Calculated properties

PtInTl (F-43m), in the unit cell of PtInAl; DFT-PBEsol; mean distance to the closest neighbouring atom: 2.666 angstrom; ⟨d⟩ from the Tl site to its 4 NNs: 2.666 angstrom
TaW (Amm2); DFT-PBE; maximum first-shell Ta–neighbour separation r_max: 3.320 angstrom
ordered WS₁.₅Se₀.₅, nanosheet; hybrid DFT (HSE06); theoretical lowest direct band-gap energy E_dir: 2.262 eV
HfTi2SiO8 (P2/m); SevenNet-l3i5 (machine-learned potential); modulus of rigidity (Hill average): 106.3 GPa; Young's modulus E in the Hill approximation: 275.4 GPa
Zn₂PbSb (Pm); MACE-MPA-0 (machine-learned potential) (remark: doubtful); modulus of rigidity (Hill average): 5.21 GPa; Young's modulus E in the Hill approximation: 15.10 GPa; ν_VRH: 0.448; polycrystalline longitudinal sound velocity: 2.575 km s⁻¹; transverse elastic wave velocity in the polycrystal: 0.793 km s⁻¹; Debye temperature (elastic): 94.55 K
MoReS4, sheet, -0.5% uniaxial strain in its plane, at right angles to a shortest lattice vector; DFT-PBE; theoretical bandgap energy: 0.0 eV
TaPtS₂Se₂ (P-3m1), in the unit cell of VPtS₂Se₂; DFT-PBE; N(E) within ~0.2 eV of E_F: 0.346 states/eV per atom
Pb₂TiSnO₆ (I4mm); MACE-MPA-0 (machine-learned potential); volume: 15 Å³ per atom